r2SCAN run on SrCaPd4In2 (P-6m2, no. 187), neutral V_Sr center, periodic cell with 32 atoms finished: density of states within about 0.4 eV of the Fermi level = 0.433 states/eV per atom
PBEsol run on Bi2O2Te (I4/mmm), Pb substituting for Bi, 1 in 10 (remark: doubtful: the cell isn't fully relaxed) finished: density of states within about 0.4 eV of the Fermi level = 0.184 states/eV per atom
N12 run on Ag3Pt4 (I4/mmm, no. 139) finished: density of states within about 0.4 eV of the Fermi level = 0.920 states/eV per atom
HSE06 run on PdAu5In2 (Pbam, no. 55), neutral V_Pd center, periodic cell with 32 atoms finished: density of states within about 0.4 eV of the Fermi level = 0.284 states/eV per atom
SCAN+rVV10 run on Nb2W2S3Se5 (Pm, no. 6), I_Se center (site 1 of 5), 1 out of 10 finished: density of states within about 0.4 eV of the Fermi level = 0.353 states/eV per atom
r2SCAN run on SrAuZn2Ga (I4mm, no. 107), neutral Ga_i center, periodic cell with 25 atoms finished: density of states within about 0.4 eV of the Fermi level = 0.351 states/eV per atom
PBEsol run on La2Ag3InAl4 (P-4m2, no. 115), Zn_Ag center (5-fold site), 1 out of 12 finished: density of states within about 0.4 eV of the Fermi level = 0.453 states/eV per atom
PBEsol run on Cu3AgAl3 (P1, no. 1) finished: density of states within about 0.4 eV of the Fermi level = 0.288 states/eV per atom, shear modulus (Hill average) = 42.20 GPa, Young's modulus (Hill average) = 113.6 GPa, highest zone-centre vibration of the computed cell = 344.9 cm⁻¹, energy of mixing from Ag4Al3 and Cu4Al3 in the R3 structure = 22.50 meV/atom, Poisson's ratio (Hill average) = 0.346
SG4 run on La3Sb (Pm-3m, no. 221) finished: density of states within about 0.4 eV of the Fermi level = 1.188 states/eV per atom
HSE06 run on ScPd14Zn (P4/mmm), neutral Pd vacancy (site 2 of 5), 32-atom cell finished: density of states within about 0.4 eV of the Fermi level = 0.732 states/eV per atom
PBEsol run on Mn2Fe5Co (P3m1, no. 156), Zn_Mn center (next to 6 Fe and 6 Mn), 25% Zn substitution finished: density of states within about 0.4 eV of the Fermi level = 1.253 states/eV per atom, spin polarisation near the Fermi level = 1.33 %, net spin moment of the cell = 0.809 μB, largest spin moment on one atom = 1.098 μB
optB88-vdW run on HfNb2Si2C5 (Cm, no. 8), Y_Nb center (site 1 of 2), 1 out of 6 finished: density of states within about 0.4 eV of the Fermi level = 0.336 states/eV per atom
PBEsol run on Pt4Pd3Al (C2/m, no. 12), Tl_Al center, 1 out of 4 finished: density of states within about 0.4 eV of the Fermi level = 0.994 states/eV per atom
r2SCAN-L run on Nb14RuPt (Cmmm, no. 65), neutral Pt_Nb center (site 2 of 6), periodic cell with 32 atoms finished: density of states within about 0.4 eV of the Fermi level = 0.859 states/eV per atom
r2SCAN+rVV10 run on La2Ni3Ga2 (P21/m, no. 11), neutral V_La center (12-fold site), periodic cell with 28 atoms finished: density of states within about 0.4 eV of the Fermi level = 0.607 states/eV per atom
r2SCAN run on Hf2NbPd9 (P4/mmm, no. 123), Mo_Hf center, 1 out of 4 finished: density of states within about 0.4 eV of the Fermi level = 0.460 states/eV per atom, spin polarisation near the Fermi level = 40.39 %, net spin moment of the cell = 4.423 μB, largest spin moment on one atom = 2.617 μB
PBEsol run on Mg4IrCu (I422, no. 97), Pb_Mg center, 1 out of 32 finished: density of states within about 0.4 eV of the Fermi level = 0.314 states/eV per atom
HSE12s run on Mg2RuPt9 (P4/mmm, no. 123) finished: density of states within about 0.4 eV of the Fermi level = 0.601 states/eV per atom
PBEsol run on SnGe5Si5C (Cm, no. 8) finished: density of states within about 0.4 eV of the Fermi level = 0.138 states/eV per atom, energy of mixing from Sn6Si5C and Ge6Si5C in the Cm structure = 37.34 meV/atom
LDA (VWN) run on PrNiZn (P-62m, no. 189), Pd_Ni center (next to 6 Pr and 3 Zn), 16.7% Pd substitution finished: density of states within about 0.4 eV of the Fermi level = 2.976 states/eV per atom, spin polarisation near the Fermi level = 74.19 %, net spin moment of the cell = 12.55 μB, largest spin moment on one atom = 1.943 μB
HSE06 run on Fe3Co5 (P3m1), Au substituting for Co (site 1 of 5), 20% Au finished: density of states within about 0.4 eV of the Fermi level = 0.303 states/eV per atom, spin polarisation near the Fermi level = -30.13 %, largest spin moment on one atom = 3.344 μB
PBEsol run on Ta6VFe (I4/mmm) finished: density of states within about 0.4 eV of the Fermi level = 1.021 states/eV per atom
vdW-DF run on AlB2-type TiB2 (P6/mmm, no. 191), Cr_Ti center, 25% Cr substitution finished: density of states within about 0.4 eV of the Fermi level = 0.283 states/eV per atom, spin polarisation near the Fermi level = 14.97 %, net spin moment of the cell = 1.297 μB, largest spin moment on one atom = 1.347 μB
MS-B86bl run on InTe (Fm-3m, no. 225), Hf_In center, 1 out of 16 finished: density of states within about 0.4 eV of the Fermi level = 0.437 states/eV per atom
PBEsol run on TiCu3Zn4 (P4/mmm, no. 123), Ag_Cu center (site 2 of 3), 1 out of 12 finished: density of states within about 0.4 eV of the Fermi level = 0.493 states/eV per atom
MS-B86bl run on MnFe2Si (Fm-3m) finished: density of states within about 0.4 eV of the Fermi level = 0.720 states/eV per atom, spin polarisation near the Fermi level = 97.65 %, largest spin moment on one atom = 2.591 μB
r2SCAN+rVV10+SOC run on Ti3AlC (Pm-3m) finished: density of states within about 0.4 eV of the Fermi level = 0.630 states/eV per atom
PBEsol run on TaNbN2 (P-3m1, no. 164), neutral V_Ta center, periodic cell with 36 atoms finished: density of states within about 0.4 eV of the Fermi level = 0.335 states/eV per atom
HSE03 run on A15 Nb3Pt (Pm-3n), Hf substituting for Pt, 1 in 8 finished: density of states within about 0.4 eV of the Fermi level = 0.820 states/eV per atom
PBEsol run on Ta10Ga6C (P-31m), neutral Ta vacancy (site 2 of 3), 34-atom cell finished: density of states within about 0.4 eV of the Fermi level = 0.481 states/eV per atom
PBEsol run on LaCoBC (P4/nmm), neutral B-on-C antisite, 32-atom cell finished: density of states within about 0.4 eV of the Fermi level = 0.715 states/eV per atom, net spin moment of the cell = 0.000 μB, largest spin moment on one atom = 0.000 μB
r2SCAN+SOC run on Fr2TaCl6 (Fm-3m), S substituting for Cl, 1 in 24 finished: density of states within about 0.4 eV of the Fermi level = 0.605 states/eV per atom